Simulation summary

GGA-PBEsol gives As-site Si (Si_As) in As2 Ba1 Ru1 Ta1 (No. 119) (1 in 10) a substitutional energy of 0.64 eV.

DFT-LDA gives Zn substituting for Al (site 2 of 2) in Ga3Al2P2As3 (Cm) (1 in 6) (remark: doubtful: it includes the strain energy of another functional's geometry) a substitutional energy of 1.48 eV.

HSE predicts that Mg substituting for Sn (4-fold site) in Ba2Pd4Sn3Bi (P-4m2) (1 in 9) has a substitutional energy of 0.05 eV.

SevenNet-0 (machine-learned potential) predicts that F-site Cl (Cl_F) in F1 H2 O1 Rb1 (No. 62) (1 in 8) has a substitutional energy of 1.74 eV.

GGA-PBEsol predicts that Al-site Si (Si_Al) (12-fold site) in Al5 Pt1 Ti1 (No. 123) (1 in 20) has a substitutional energy of 0.40 eV.

GGA-PBEsol predicts that Nb-site Zr (Zr_Nb) in La1 Li3 Nb4 O12 (No. 204) (1 in 8) has a substitutional energy of -2.00 eV.

r²SCAN-L gives Ag substituting for Pt (4-fold site) in Ca2Pt3PdAl4 (P-4m2) (1 in 12) (remark: doubtful: it includes the strain energy of another functional's geometry) a substitutional energy of 2.02 eV.

optB88-vdW predicts that Sb substituting for Sn (site 2 of 3) in La2PdCu3Sn4 (C222) (1 in 12) (remark: doubtful: it includes the strain energy of another functional's geometry) has a substitutional energy of -0.12 eV.

SevenNet-0 (machine-learned potential) gives Ti substituting for Hf (next to 6 N) in Hf2VCN2 (P3m1) (1 in 8) a substitutional energy of -0.12 eV.

r²SCAN predicts that Cr-site As (As_Cr) in L12 CrPt3 (No. 221) (1 in 8) (remark: doubtful) has a substitutional energy of 1.45 eV.

r²SCAN gives Bi substituting for Sn (site 1 of 3) in LaPtSn2 (P21/m) (1 in 16) a substitutional energy of 0.40 eV.

r²SCAN gives Sb-site Pb (Pb_Sb) in S4 Sb1 Sc6 (No. 11) (1 in 4) a substitutional energy of 0.95 eV.

DFT-LDA predicts that In-site Sn (Sn_In) in Ag1 In3 Ir1 Pd1 Y3 (No. 143) (1 in 9) (remark: doubtful: it includes the strain energy of another functional's geometry) has a substitutional energy of -0.32 eV.

BEEF-vdW predicts that Al-site Zn (Zn_Al) (13-fold site) in Al6 Ru5 (No. 12) (1 in 18) has a substitutional energy of 1.47 eV.

GGA-PBEsol predicts that Cr-site Ti (Ti_Cr) in Al2 Cr1 Cu1 (No. 123) (1 in 8) has a substitutional energy of -0.85 eV.

r²SCAN predicts that Pb substituting for Cu in Cu2HgSiS2Te2 (C2) (1 in 8) (remark: doubtful) has a substitutional energy of 0.85 eV.

HSE predicts that Mn substituting for Cu in SrCuO2 (Cmcm) (1 in 8) (remark: doubtful: it includes the strain energy of another functional's geometry) has a substitutional energy of -5.14 eV.

PET-OMat-S (machine-learned potential) gives Ni substituting for Zn (8-fold site) in Ca5Zn3 (Fmmm) (1 in 12) a substitutional energy of 0.55 eV.

DFT-LDA predicts that Si-site Ga (Ga_Si) (site 2 of 2) in Ge2 Si1 Sn1 (No. 115) (1 in 6) has a substitutional energy of -0.07 eV.

GGA-PBEsol gives Sb-site Te (Te_Sb) in Ga1 Sb1 (1 in 16) (remark: doubtful) a substitutional energy of 0.30 eV.

GGA-PBEsol predicts that Ru-site Fe (Fe_Ru) in In2 Mg1 Ru1 (No. 63) (1 in 6) has a substitutional energy of 0.79 eV.

r²SCAN+D3(BJ)-ATM predicts that In-site Ge (Ge_In) (site 2 of 5) in Al2 In5 P7 (No. 1) (1 in 10) has a substitutional energy of 1.60 eV.

r²SCAN+D3(BJ) predicts that Ca-site Sb (Sb_Ca) in Ca1 Cu3 O4 (No. 65) (1 in 4) has a substitutional energy of 5.48 eV.

AM05 predicts that Cd-site Ag (Ag_Cd) (site 2 of 2) in Cd3 Hg2 Se5 (No. 8) (1 in 9) (remark: doubtful: it includes the strain energy of another functional's geometry) has a substitutional energy of 1.52 eV.